Q: What does r2SCAN give for tetragonal B3N (space group P-4m2, #115)?
A: The net magnetic moment μ is 0.00 μB per atom.

Task: estimate the PBEsol result for cubic OsAgO3 (space group Fd-3m, #227).
Answer: net magnetic moment μ 0.00 μB per atom

Q: What does r2SCAN give for trigonal TiTeSe (space group P-3m1, #164)?
A: The net magnetic moment μ is 0.00 μB per atom.

Q: What does HSE06 give for rhombohedral AlTlO2 (space group R32, #155)?
A: The net magnetic moment μ is 0.00 μB per atom.